First-principles data

formula; case; functional; remark; result
4H-SiC(0001), with one OH on each top Si atom; reaction O-H* + Hf(NMe2)4 → O-Hf(NMe2)3* + HNMe2 (first ligand exchange), 0.98 nm² cell; transition-state theory on ωB97M-V//r2SCAN+rVV10; "r2SCAN+rVV10 missed its lab check on barriers; a barrierless path may exist; a lower path may exist; on the hexagonally stacked one of this polytype's two terraces"; "log10 of the rate constant of crossing the barrier in s⁻¹ (from the adsorbed state, 100 °C) 10.7; log10 of the rate constant of crossing the barrier in s⁻¹ (from the adsorbed state, 200 °C) 11.1; log10 of the rate constant of crossing the barrier in s⁻¹ (from the adsorbed state, 300 °C) 11.4; log10 of the rate constant of crossing the barrier in s⁻¹ (from the adsorbed state, 400 °C) 11.6"
amorphous Si3N4 with 4.3 NH2 and 4.3 NH per nm²; etch step (*N)3SiF + HF(g) + H2O(g) → (*N)2SiF2 + *NH + H2O(g) (HF breaking the Si-N back bond, with H2O as the proton's relay), at a site where one Si atom starts bonded to F at 1.59, N at 1.73, N at 1.76, N at 1.78 Å, 1.16 nm² cell; transition-state theory on ωB97M-V//r2SCAN+rVV10; "r2SCAN+rVV10 missed its lab check on barriers; its edge-sharing tetrahedra may be unusually reactive; one patch of a glass that a learned potential made; one site of one small amorphous model; the surface is metastable, as it has a lower form"; "log10 of the rate constant of crossing the barrier in s⁻¹ (from the adsorbed state, 25 °C) -7.8; log10 of the rate constant of crossing the barrier in s⁻¹ (from the adsorbed state, 250 °C) 1.1; log10 of the rate constant of crossing the barrier in s⁻¹ (from the adsorbed state, 600 °C) 5.9"
In0.25Ga0.75N(0001) surface with hydrogen adatoms; "reaction Mg(C5H5)2(g) + H* → MgC5H5* + C5H6(g) (exchange with a surface group; the molecule's C atom bonds to the surface group's H atom, and the rest of the molecule stays on the surface) at a surface Ga atom, H on three top atoms in four, 1.11 nm² cell"; transition-state theory on ωB97M-V//r2SCAN+rVV10; "not checked against measurements; one random arrangement of the alloy; the products lie above the transition state"; "log10 of the rate constant of crossing the barrier in s⁻¹ (from an intermediate, 700 °C) 4.5; log10 of the rate constant of crossing the barrier in s⁻¹ (from an intermediate, 900 °C) 6.0; log10 of the rate constant of crossing the barrier in s⁻¹ (from an intermediate, 1100 °C) 7.0"
Ge(100)-2×1 with both atoms of every dimer capped by a single H; reaction Ge-H* + HfCl4 → Ge-Cl* + HfHCl3 (ligand's swap with surface hydrogen), 1.28 nm² cell; transition-state theory on HSE06-D3(BJ)//r2SCAN+rVV10; "not checked against measurements; the products lie above the transition state"; "log10 of the rate constant of crossing the barrier in s⁻¹ (from the adsorbed state, 300 °C) 1.6; log10 of the rate constant of crossing the barrier in s⁻¹ (from the adsorbed state, 400 °C) 3.2"
amorphous SiO2 with 4.1 OH per nm²; "reaction O-H* + O-Zr(NEtMe)3* → (O)2Zr(NEtMe)2* + HNEtMe (later ligand exchange; following O-H* + Zr(NEtMe)4 → O-Zr(NEtMe)3* + HNEtMe; the grafted Zr is bonded to one O of the surface), 1.45 nm² cell"; transition-state theory on ωB97M-V//r2SCAN+rVV10; "r2SCAN+rVV10 missed its lab check on barriers; may be largely strain; one patch of a glass that a learned potential made"; "log10 of the rate constant of crossing the barrier in s⁻¹ (100 °C) 10.3; log10 of the rate constant of crossing the barrier in s⁻¹ (200 °C) 10.9; log10 of the rate constant of crossing the barrier in s⁻¹ (300 °C) 11.3; log10 of the rate constant of crossing the barrier in s⁻¹ (400 °C) 11.5"
bare (0001) face of alpha-phase Al2O3; ligand transfer O* + SiF4 → O-SiF3* + F*, which hands F to a top Al atom (originally bonded to 3 O), 1.37 nm² cell; transition-state theory on ωB97M-V//r2SCAN+rVV10; "not checked against measurements; the saddle may be that of another motion"; "log10 of the rate constant of crossing the barrier in s⁻¹ (from the adsorbed state, 150 °C) 7.9; log10 of the rate constant of crossing the barrier in s⁻¹ (from the adsorbed state, 250 °C) 8.9; log10 of the rate constant of crossing the barrier in s⁻¹ (from the adsorbed state, 350 °C) 9.5"
otherwise Br-covered Si(001) with a (2×1) reconstruction; reaction AsH3(g) → AsH2* + H* (dissociative adsorption) at the two atoms of one dimer (bare Si and bare Si), 2.36 nm² cell; transition-state theory on HSE06-D3(BJ)//r2SCAN+rVV10; r2SCAN+rVV10 missed its lab check on barriers; "log10 of the rate constant of crossing the barrier in s⁻¹ (from the adsorbed state, 400 °C) 8.9; log10 of the rate constant of crossing the barrier in s⁻¹ (from the adsorbed state, 600 °C) 9.7; log10 of the rate constant of crossing the barrier in s⁻¹ (from the adsorbed state, 800 °C) 10.3; log10 of the rate constant of crossing the barrier in s⁻¹ (from the adsorbed state, 1000 °C) 10.7"
hydroxylated monoclinic ZrO2(-111) with 4.5 bridging OH/nm²; reaction O-H* + GaMe3 → O-GaMe2* + CH4 (first ligand exchange), 1.33 nm² cell; transition-state theory on rev-vdW-DF2//r2SCAN+rVV10; r2SCAN+rVV10 missed its lab check on barriers; "log10 of the rate constant of crossing the barrier in s⁻¹ (from the adsorbed state, 300 °C) 5.3; log10 of the rate constant of crossing the barrier in s⁻¹ (from the adsorbed state, 400 °C) 6.3"
2×1-reconstructed clean Si(001); "reaction AsH3(g) → AsH2* + H* (dissociative adsorption; AsH2 goes to the Si atom and H to the Ge atom) at the two atoms of one dimer (bare Si and bare Ge), 2.36 nm² cell"; transition-state theory on rev-vdW-DF2//r2SCAN+rVV10; r2SCAN+rVV10 missed its lab check on barriers; "log10 of the rate constant of crossing the barrier in s⁻¹ (from the adsorbed state, 800 °C) 9.6; log10 of the rate constant of crossing the barrier in s⁻¹ (from the adsorbed state, 1000 °C) 10.1"
chlorinated monoclinic HfO2(-111), with 2.3 terminal Cl and 6.9 bridging Cl per nm²; etch step *HfCl2 + *O + HF(g) + H2O(g) → *HfCl2-F + *O-H + H2O(g) (HF splitting its H-F bond over HfCl2 and O, with H2O as the proton's relay), at a site where one Hf atom starts bonded to O at 1.98, O at 2.03, O at 2.06, O at 2.17, O at 2.31, Cl at 2.42, Cl at 2.73 Å, 1.31 nm² cell; transition-state theory on r2SCAN+rVV10; "not checked against measurements; a barrierless path may exist; a higher saddle may lie on the way; includes the strain of a crowded layer; the products lie above the transition state"; "log10 of the rate constant of crossing the barrier in s⁻¹ (from the adsorbed state, 25 °C) -7.2; log10 of the rate constant of crossing the barrier in s⁻¹ (from the adsorbed state, 250 °C) 0.3; log10 of the rate constant of crossing the barrier in s⁻¹ (from the adsorbed state, 600 °C) 4.2"
clean In2O3(111) surface of the bixbyite phase; ligand transfer O* + BF3 → O-BF2* + F*, which hands F to a top In atom (originally bonded to 5 O), 1.78 nm² cell; transition-state theory on r2SCAN+rVV10; "not checked against measurements; the ligand ends on another atom"; "log10 of the rate constant of crossing the barrier in s⁻¹ (from the adsorbed state, 150 °C) 7.6; log10 of the rate constant of crossing the barrier in s⁻¹ (from the adsorbed state, 250 °C) 8.8; log10 of the rate constant of crossing the barrier in s⁻¹ (from the adsorbed state, 350 °C) 9.6"
clean Si(001)-2×1 with a single P atom immediately beneath the site; reaction SiH2Cl2(g) → SiHCl2* + H* (dissociative adsorption) at the two atoms of one dimer (bare Si and bare Si), 2.36 nm² cell; transition-state theory on r2SCAN+rVV10; this method missed its lab check on barriers; "log10 of the rate constant of crossing the barrier in s⁻¹ (from the adsorbed state, 800 °C) 11.0; log10 of the rate constant of crossing the barrier in s⁻¹ (from the adsorbed state, 1000 °C) 11.1"